PBE+D3 run on orthorhombic SnSi2C3 in Imm2, neutral C vacancy defect (4-fold site), pure-element reservoirs, 30-atom supercell (remark: doubtful: it includes the strain energy of another functional's geometry) finished: defect formation enthalpy ΔHf = 1.7 eV
PET-OMat-S (machine-learned potential) run on Li2AgSn in Fm-3m, neutral Li-on-Sn antisite, 32-atom cell, from the pure elements finished: defect formation enthalpy ΔHf = 0.4 eV
DFT-PBE run on trigonal Zn3MgO4 in P3m1, neutral Mg self-interstitial, (0001) biaxial strain ε = -2%, 32-atom cell, relative to the pure elements (remark: doubtful: it includes the strain energy of another functional's geometry) finished: defect formation enthalpy ΔHf = 1.8 eV
DFT-r2SCAN run on trigonal NbTiC in P3m1, neutral C vacancy defect, pure-element reservoirs, 27-atom supercell finished: defect formation enthalpy ΔHf = 2.5 eV
PBE+D3(BJ) run on trigonal TiZrS2Se2 in P-3m1, neutral S on the Se site, pure-element reservoirs, 24-atom supercell finished: defect formation enthalpy ΔHf = -0.4 eV
DFT-PBEsol run on hexagonal MoWN2 in P63/mmc, neutral Mo on the W site, pure-element reservoirs, 32-atom supercell finished: defect formation enthalpy ΔHf = -0.6 eV
MACE-MPA-0 (machine-learned potential) run on EuOs4Sb12 in Im-3, neutral Sb vacancy, 34-atom cell, from the pure elements finished: defect formation enthalpy ΔHf = 2.5 eV
DFT-PBE run on cubic Cu4AuY in F-43m, neutral Y vacancy defect, pure-element reservoirs, 24-atom supercell finished: defect formation enthalpy ΔHf = 3.5 eV
WC run on orthorhombic Sn3SiO8 in Immm, neutral Sn vacancy defect (site 2 of 2), pure-element reservoirs, 36-atom supercell (remark: doubtful: it includes the strain energy of another functional's geometry) finished: defect formation enthalpy ΔHf = 10.0 eV
rev-vdW-DF2 run on trigonal Al2GaIn3Sb6 in P3m1, neutral In on the Sb site (next to 4 Al), pure-element reservoirs, 36-atom supercell (remark: doubtful: it includes the strain energy of another functional's geometry) finished: defect formation enthalpy ΔHf = 1.7 eV
DFT (LDA) run on orthorhombic AlGaPAs in Pmm2, neutral As vacancy defect, pure-element reservoirs, 32-atom supercell (remark: doubtful: it includes the strain energy of another functional's geometry) finished: defect formation enthalpy ΔHf = 3.7 eV
MACE-MPA-0 (machine-learned potential) run on trigonal AlGa2P2As in P3m1, neutral Ga vacancy defect (next to 4 P), pure-element reservoirs, 24-atom supercell finished: defect formation enthalpy ΔHf = 3.2 eV
PET-OMat-S (machine-learned potential) run on orthorhombic ZnMg7O8 in Cmmm, neutral Mg vacancy defect (site 1 of 3), pure-element reservoirs, 32-atom supercell finished: defect formation enthalpy ΔHf = 7.9 eV
MACE-MPA-0 (machine-learned potential) run on tetragonal ZnMgO2 in P-4m2, neutral Mg vacancy defect, pure-element reservoirs, 32-atom supercell finished: defect formation enthalpy ΔHf = 6.8 eV
DFT-PBEsol run on rhombohedral ZnHgS2 in R3m, neutral O interstitial, pure-element reservoirs, 28-atom supercell finished: defect formation enthalpy ΔHf = -0.3 eV
DFT-PBE run on trigonal Al2GaN3 in P3m1, neutral Al vacancy defect (site 2 of 2), pure-element reservoirs, 24-atom supercell (remark: doubtful: it includes the strain energy of another functional's geometry) finished: defect formation enthalpy ΔHf = 8.8 eV
PBE+D3(BJ) run on trigonal Ga4Se3S in P3m1, neutral Se on the S site (site 1 of 2), pure-element reservoirs, 48-atom supercell finished: defect formation enthalpy ΔHf = 0.3 eV
PBE+D3(BJ) run on hexagonal In2SeS in P-6m2, neutral S on the In site (next to 1 In and 3 S), (0001) biaxial strain ε = +0.8%, 32-atom cell, relative to the pure elements finished: defect formation enthalpy ΔHf = 2.4 eV
DFT-PBEsol run on orthorhombic Al4P3As in Amm2, neutral Al on the As site, pure-element reservoirs, 32-atom supercell (remark: doubtful: it includes the strain energy of another functional's geometry) finished: defect formation enthalpy ΔHf = 3.8 eV
PET-OMat-S (machine-learned potential) run on trigonal AlGaNAs in P3m1, neutral As vacancy defect (next to 3 Al and 1 Ga), pure-element reservoirs, 32-atom supercell finished: defect formation enthalpy ΔHf = 1.0 eV
TPSS run on ε-triiron nitride, neutral O interstitial, supercell of 24 atoms, under iron-rich conditions (remark: doubtful: it includes the strain energy of another functional's geometry) finished: defect formation enthalpy ΔHf = 0.1 eV
PET-OMAD-S (machine-learned potential) run on trigonal SnGe5Si2 in P3m1, neutral Ge vacancy defect (site 2 of 5), pure-element reservoirs, 32-atom supercell finished: defect formation enthalpy ΔHf = 2.7 eV
DFT-r2SCAN run on ScGaAl2Se6 in R3, neutral Ga-on-Al antisite (site 1 of 2), 40-atom cell, from the pure elements finished: defect formation enthalpy ΔHf = 1.1 eV
SevenNet-l3i5 (machine-learned potential) run on orthorhombic Fe2ThCSi in Cmcm, neutral Th vacancy defect, pure-element reservoirs, 30-atom supercell finished: defect formation enthalpy ΔHf = 4.3 eV
MACE-MPA-0 (machine-learned potential) run on rhombohedral LaCsS2 in R-3m, neutral Cs vacancy defect, biaxial ε∥ = +2%, (0001) plane in the ordered lattice's basis, cell size 28 atoms, μi at pure-element values finished: defect formation enthalpy ΔHf = 2.4 eV
PET-OMat-S (machine-learned potential) run on trigonal In3P2Sb in P3m1, neutral In vacancy defect (next to 3 P and 1 Sb), biaxially strained by +2% in the (0001) plane ({111} in cubic notation), cell of 24 atoms, elemental reference states finished: defect formation enthalpy ΔHf = 1.8 eV
PET-OMat-S (machine-learned potential) run on monoclinic Al3Ga2As3Sb2 in Cm, neutral Sb vacancy defect (next to 4 Al), pure-element reservoirs, 30-atom supercell finished: defect formation enthalpy ΔHf = 2.6 eV
BLYP run on LaIrSi3 in I4mm, neutral Ir-on-Si antisite (5-fold site), 25-atom cell, from the pure elements (remark: doubtful: it includes the strain energy of another functional's geometry) finished: defect formation enthalpy ΔHf = -0.8 eV
MACE-MPA-0 (machine-learned potential) run on anatase-type tin(IV) oxide, neutral Sn vacancy defect, supercell of 30 atoms, under oxygen-rich conditions finished: defect formation enthalpy ΔHf = 5.4 eV
DFT (LDA) run on Mg2Hg3STe4 in Cm, neutral Mg vacancy (next to 4 Te), 30-atom cell, from the pure elements finished: defect formation enthalpy ΔHf = 3.1 eV
DFT (LDA) run on TaWS2Se2 in P3m1, neutral Ta vacancy, 24-atom cell, from the pure elements (remark: doubtful: it includes the strain energy of another functional's geometry) finished: defect formation enthalpy ΔHf = 4.6 eV
DFT-r2SCAN run on tetragonal Al2Mo in P4/mmm, neutral O interstitial, supercell of 36 atoms, under aluminum-rich conditions finished: defect formation enthalpy ΔHf = -3.2 eV